DFT results

* gas-phase dissociation AlCl2(NHMe) → AlCl2 + NHMe: r2SCAN-D4//ωB97X-D3(BJ) (remark: not checked against measurements) bond dissociation energy at 0 K 3.97 eV
* removal of one chlorine atom from an isolated GeHFCl2 molecule to leave GeHFCl: ωB97M-V//ωB97X-D3(BJ) (remark: not checked against measurements) bond dissociation energy at 0 K 4.02 eV
* gas-phase dissociation AlMe(iPr) → Al(iPr) + CH3: PBE0-D3(BJ)//ωB97X-D3(BJ) (remark: not checked against measurements) bond dissociation energy at 0 K 2.00 eV
* removal of one iodine atom from an isolated TaI2 molecule to leave TaI: B2GP-PLYP-D3(BJ)//ωB97X-D3(BJ) (remark: not checked against measurements; includes a large, rough spin-orbit shift; a ground state's spin is unsure) bond dissociation energy at 0 K 4.16 eV
* gas-phase dissociation SiF3(StBu) → SiF2(StBu) + F: B2GP-PLYP-D3(BJ)//ωB97X-D3(BJ) (remark: not checked against measurements) bond dissociation energy at 0 K 6.80 eV
* gas-phase dissociation InH2(iPr) → InH2 + iPr: B2GP-PLYP-D3(BJ)//ωB97X-D3(BJ) (remark: not checked against measurements) bond dissociation energy at 0 K 2.30 eV
* gas-phase dissociation Zr(SMe)4 → Zr(SMe)3 + SMe: B2GP-PLYP-D3(BJ)//ωB97X-D3(BJ) (remark: not checked against measurements) bond dissociation energy at 0 K 3.82 eV
* removal of one oxygen atom from an isolated YO(OH) molecule to leave Y(OH): CCSD(T)//ωB97X-D3(BJ) (remark: not checked against measurements) bond dissociation energy at 0 K 5.97 eV
* removal of one oxygen atom from an isolated IrO2I2 molecule to leave IrOI2: PBE0-D3(BJ)//ωB97X-D3(BJ) (remark: not checked against measurements) bond dissociation energy at 0 K 3.38 eV
* gas-phase dissociation Hf(NMe2)3(OiPr) → Hf(NMe2)3 + OiPr: r2SCAN-D4//ωB97X-D3(BJ) (remark: not checked against measurements) bond dissociation energy at 0 K 5.14 eV
* reaction RuI(g) → Ru(g) + I(g): CCSD(T)//ωB97X-D3(BJ) (remark: not checked against measurements; includes a large, rough spin-orbit shift; an atom's spin-orbit lowering may be too small) bond dissociation energy at 0 K 2.56 eV
* the gas-phase dissociation HfF4(NMe3) → HfF4 + NMe3: r2SCAN-D4//ωB97X-D3(BJ) (remark: not checked against measurements) bond dissociation energy at 0 K 1.19 eV
* gas-phase dissociation GeHMe2Cl → GeHMe2 + Cl: CCSD(T)//ωB97X-D3(BJ) (remark: not checked against measurements) bond dissociation energy at 0 K 4.38 eV
* the gas-phase dissociation Nb(NtBu)(OH)3 → Nb(OH)3 + NtBu: r2SCAN-D4//ωB97X-D3(BJ) (remark: not checked against measurements; a ground state's spin is unsure) bond dissociation energy at 0 K 5.86 eV
* gas-phase dissociation PH2(vinyl) → PH(vinyl) + H: CCSD(T)//ωB97X-D3(BJ) (remark: not checked against measurements) bond dissociation energy at 0 K 3.24 eV
* removal of one hydrogen atom from an isolated CHBrI molecule to leave CBrI: r2SCAN-D4//ωB97X-D3(BJ) (remark: not checked against measurements) bond dissociation energy at 0 K 3.85 eV
* the gas-phase dissociation SnF2Br → SnFBr + F: CCSD(T)//ωB97X-D3(BJ) (remark: not checked against measurements) bond dissociation energy at 0 K 2.81 eV
* the gas-phase dissociation MoSCl3 → MoCl3 + S: B2GP-PLYP-D3(BJ)//ωB97X-D3(BJ) (remark: not checked against measurements) bond dissociation energy at 0 K 4.42 eV
* removal of one bromine atom from an isolated SbBr3 molecule to leave SbBr2: CCSD(T)//ωB97X-D3(BJ) (remark: not checked against measurements) bond dissociation energy at 0 K 2.71 eV
* the gas-phase dissociation RuHF → RuF + H: r2SCAN-D4//ωB97X-D3(BJ) (remark: not checked against measurements; a ground state's spin is unsure) bond dissociation energy at 0 K 2.86 eV
* removal of one iodine atom from an isolated ZnBrI molecule to leave ZnBr: CCSD(T)//ωB97X-D3(BJ) (remark: not checked against measurements) bond dissociation energy at 0 K 3.26 eV
* gas-phase dissociation GeMe2(CF3) → GeMe2 + CF3: B2GP-PLYP-D3(BJ)//ωB97X-D3(BJ) (remark: not checked against measurements; a structure keeps a stray imaginary mode) bond dissociation energy at 0 K 2.11 eV
* the gas-phase dissociation SnClI → SnCl + I: B2GP-PLYP-D3(BJ)//ωB97X-D3(BJ) (remark: not checked against measurements) bond dissociation energy at 0 K 2.77 eV
* removal of one fluorine atom from an isolated MoFCl3 molecule to leave MoCl3: ωB97M-V//ωB97X-D3(BJ) (remark: not checked against measurements) bond dissociation energy at 0 K 4.57 eV
* removal of one chlorine atom from an isolated SiHCl2Br molecule to leave SiHClBr: ωB97M-V//ωB97X-D3(BJ) (remark: not checked against measurements) bond dissociation energy at 0 K 4.73 eV
* the gas-phase dissociation Y(SiH3)Cl2 → YCl2 + SiH3: PBE0-D3(BJ)//ωB97X-D3(BJ) (remark: not checked against measurements) bond dissociation energy at 0 K 2.39 eV
* dissociation of gaseous Si(SiH3)3 into Si(SiH3)2 and SiH3: B2GP-PLYP-D3(BJ)//ωB97X-D3(BJ) (remark: not checked against measurements) bond dissociation energy at 0 K 2.72 eV
* removal of one fluorine atom from an isolated NbF2Cl3 molecule to leave NbFCl3: ωB97M-V//ωB97X-D3(BJ) (remark: not checked against measurements) bond dissociation energy at 0 K 4.65 eV
* gas-phase dissociation Et2S → CH3CH2S + C2H5, parent molecule: diethyl sulfide: CCSD(T)//ωB97X-D3(BJ) (remark: not checked against measurements) bond dissociation energy at 0 K 3.05 eV
* gas-phase dissociation GaH(NMe2)2 → GaH(NMe2) + NMe2: ωB97M-V//ωB97X-D3(BJ) (remark: not checked against measurements) bond dissociation energy at 0 K 3.18 eV
* dissociation of gaseous TeO(OH)2 into TeO(OH) and OH: ωB97M-V//ωB97X-D3(BJ) (remark: not checked against measurements) bond dissociation energy at 0 K 3.15 eV
* removal of one chlorine atom from an isolated TiClBr molecule to leave TiBr: ωB97M-V//ωB97X-D3(BJ) (remark: not checked against measurements) bond dissociation energy at 0 K 5.01 eV